crystal & space group & system & method & calculated minimum vertical band gap [eV] & observed \\
\hline
3R-WS2 & R3m & sheet, 2 layers & HSE06@PBE & 2.317 & bulk WS2 (3R, R3m): smallest direct gap 2.06 eV (77 K, A exciton transition energy, exciton binding not added) \\